r²SCAN+SOC run on Mg3Au2Zn2 [Cmmm], (110) surface, 11.9 Å film finished: work function = 4.36 eV
PBEsol run on Fe2IrRh3Pt3 [Cm] (remark: not the ground state) finished: formation energy = -0.07 eV/atom
r2SCAN run on KTlI2 [R-3m] finished: formation energy = -1.35 eV/atom
PBEsol run on BaMgAl2Si [Imm2], neutral Al vacancy (4-fold site), 25-atom cell finished: density of states within about 0.4 eV of the Fermi level = 0.360 states/eV per atom
r²SCAN+SOC run on Ba8La(1 0 0) surface [I4/mmm], 19.0 Å film (remark: doubtful: it includes the strain energy of another functional's geometry) finished: surface energy = 0.41 J/m2
r²SCAN+rVV10 run on RhPt2Ni2Al5 [P4/mmm] finished: formation energy = -0.88 eV/atom
r²SCAN+rVV10 run on Ni4Au3(0 0 1) surface [I4/mmm], 12.1 Å film (remark: doubtful: it includes the strain energy of another functional's geometry) finished: surface energy = 1.27 J/m2
HSE06 run on Co3Ni [P-6m2] (remark: doubtful: the run may have ended in a false, metastable or unconverged electronic or spin state) finished: net magnetic moment = 1.54 μB/atom
PBEsol run on In2Te [C2/m] finished: lattice constant a = 12.94 Å, lattice constant b = 4.348 Å, lattice constant c = 6.279 Å, density = 6.717 g/cm³, mean distance to the nearest neighbour = 3.044 Å, β of the conventional cell = 90.86 °; vs experimental value: In2Te (phase not stated): density = 6.47 g/cm³
r²SCAN+SOC run on Pd6Au5In [Immm], neutral In-on-Pd antisite (next to 6 Au, 2 In and 4 Pd), 36-atom cell finished: density of states within about 0.4 eV of the Fermi level = 0.330 states/eV per atom
PBEsol run on argutite (germanium(IV) oxide), (1 0 0)-oriented surface, 11.1 Å film finished: electron affinity = 6.26 eV
TM run on Tl4ZrTe4(1 1 0) surface [C2/m], 16.2 Å film finished: electron affinity = 3.68 eV
rev-vdW-DF2 run on Ca2Pt3InAl4 [P-4m2], Y dopant on a Ca site (Y_Ca), 25% Y finished: density of states within about 0.4 eV of the Fermi level = 0.497 states/eV per atom
HSE12s+SOC run on Ga5P4Sb [I-4], (100) surface, 17.6 Å film finished: ionization energy = 5.04 eV
PET-OMat-S+D3(BJ) (machine-learned potential) run on MgSn3O4 [I4mm] finished: volume = 17.1 Å³/atom
mBEEF run on SrCaTi2O6 [I-42m] finished: mean electron effective mass = 0.81 m_e
PBEsol run on Pd2InO4 [I4_1/a], neutral Pd vacancy (V_Pd), 28-atom cell, from the pure elements finished: formation energy = 3.91 eV
HSE06 run on TaNbN [P2_1/m] finished: density of states within about 0.2 eV of the Fermi level = 0.308 states/eV per atom
WC run on Pt2B [P6_3/mmc], Pb dopant on a Pt site (Pb_Pt), 1 in 16 finished: density of states within about 0.4 eV of the Fermi level = 0.413 states/eV per atom
r2SCAN run on Mo2WPt6Cu2Ni [Amm2] finished: mean distance from Ni to its 12 nearest neighbours = 2.689 Å
HSE06 run on ferrous niobate (FeNb2O6) [C2/m], (0 1 0)-oriented surface, 3.7 Å film finished: ionization energy = 5.83 eV
HISS run on Ta2Co3Au2(0001) surface [R-3m], 6.6 Å film (remark: doubtful) finished: work function = 4.82 eV
PBEsol run on Rh3CoNi12 [P4/mmm], Pt dopant on a Ni site (Pt_Ni) (site 2 of 5), 8.33% Pt finished: density of states within about 0.4 eV of the Fermi level = 1.552 states/eV per atom, spin polarisation near the Fermi level = -39.40 %, net spin moment of the cell = 10.91 μB, largest spin moment on one atom = 1.834 μB
r²SCAN+D3(BJ) run on SrPd2Bi2 [P-1], neutral Pd vacancy (V_Pd) (9-fold site), 30-atom cell finished: density of states within about 0.4 eV of the Fermi level = 0.470 states/eV per atom
r2SCAN run on Mg2Cd3S4Te [R3m], (11-20) surface, 6.3 Å film finished: theoretical band gap = 2.25 eV
HSE06 run on PbSn3Se4 [Cmmm], P substituting for Se (next to 1 Pb and 5 Sn), 1 in 16 (remark: doubtful: it includes the strain energy of another functional's geometry) finished: substitution energy = 1.34 eV
r2SCAN run on perovskite InCrO3(0 0 1) surface, 5.2 Å film (remark: not the ground state) finished: electron affinity = 4.54 eV
SevenNet-0 (machine-learned potential) run on Ta2Co [I4/mcm], Fe substituting for Co, 1 in 8 finished: substitution energy = 0.07 eV
PBEsol+DMFT run on CrCoNi2 [P4/mmm] finished: largest lasting moment of a d shell in the paramagnet = 1.731 μB, largest instantaneous moment of a d shell = 2.614 μB, mass enhancement of the quasiparticles = 2.569
PBEsol run on AgZn2Ga [R3m], In substituting for Zn (site 1 of 2), 12.5% In finished: density of states within about 0.4 eV of the Fermi level = 0.311 states/eV per atom
PBEsol run on Zr3O [P6322], Re substituting for Zr, 1 in 18 finished: density of states within about 0.4 eV of the Fermi level = 0.670 states/eV per atom
optB88-vdW run on SrMgAl3 [I-4m2], neutral native Mg interstitial (Mg_i), 45-atom cell finished: density of states within about 0.4 eV of the Fermi level = 0.317 states/eV per atom